Computed values

- thermal ALD of TiSi₂ from Ti(CH₃CH(CH₃)O)4 with subsequent SiH₂Cl₂ doses, on the (021) face (a < c < b) of C49-TiSi₂ terminated by Si, doses: 10 Pa for 2 s then 100 Pa for 10 s, with 5 s purges: a mean-field microkinetic model on r2SCAN+rVV10//rev-vdW-DF2 (worse than guessing on published processes) (remark: this model missed its lab check; growth from the precursor alone may be false; the model has no sink for the precursor's carbon, so any that stays limits growth; some by-products' volatility is assumed; no growth of TiSi2, with solid SiC favoured; that may be false, as this functional puts deposition too far uphill) net growth per cycle of silicon at a deposition temperature of 100 °C 0.00 atoms/nm², net growth per cycle of titanium at a deposition temperature of 100 °C 0.00 atoms/nm², net growth per cycle of silicon at a deposition temperature of 300 °C 0.00 atoms/nm², net growth per cycle of titanium at a deposition temperature of 300 °C 0.00 atoms/nm²
- thermal ALD of TaSi₂ on Si-terminated TaSi₂(101̄2) using TaBr₅ and then SiH₃N(CH₃)₂, doses: 10 Pa for 2 s then 100 Pa for 10 s, with 5 s purges: a mean-field microkinetic model on RPBE//rev-vdW-DF2 (worse than guessing on published processes) (remark: this model missed its lab check; some by-products' volatility is assumed; saturation is unsure, as dense layers rebuild the surface; no growth of TaSi2, with solid Si3N4 favoured; that may be false, as this functional puts deposition too far uphill) net growth per cycle of silicon at a deposition temperature of 100 °C 0.00 atoms/nm², net growth per cycle of tantalum at a deposition temperature of 100 °C 0.00 atoms/nm²
- plasma-free ALD of Ti₅Si₃ on Si/Ti-terminated Ti₅Si₃(0001) using Ti(N(CH₃)₂)4 followed by SiCl₄ and then H₂, doses: 10 Pa for 2 s then 100 Pa for 10 s then 100 Pa for 10 s, with 5 s purges: a mean-field microkinetic model on RPBE//rev-vdW-DF2 (worse than guessing on published processes) (remark: this model missed its lab check; the model has no sink for the precursor's carbon, so any that stays limits growth; some by-products' volatility is assumed; etching; that may be false, as this functional puts deposition too far uphill) net growth per cycle of silicon at a deposition temperature of 400 °C -0.73 atoms/nm², net growth per cycle of titanium at a deposition temperature of 400 °C -1.2 atoms/nm²
- thermal ALD of TiSi on TiSi(210) with Si termination (lattice axes b < c < a), Ti(C₆H₆)₂ then SiH₄ then H₂, doses: 10 Pa for 2 s then 100 Pa for 10 s then 100 Pa for 10 s, with 5 s purges: a mean-field microkinetic model on r2SCAN+rVV10//rev-vdW-DF2 (worse than guessing on published processes) (remark: this model missed its lab check; the model has no sink for the precursor's carbon, so any that stays limits growth; no growth of TiSi, with solid SiC favoured; that may be false, as this functional puts deposition too far uphill) net growth per cycle of silicon at a deposition temperature of 100 °C 0.00 atoms/nm², net growth per cycle of titanium at a deposition temperature of 100 °C 0.00 atoms/nm², net growth per cycle of silicon at a deposition temperature of 200 °C 0.00 atoms/nm², net growth per cycle of titanium at a deposition temperature of 200 °C 0.00 atoms/nm², net growth per cycle of silicon at a deposition temperature of 300 °C 0.00 atoms/nm², net growth per cycle of titanium at a deposition temperature of 300 °C 0.00 atoms/nm²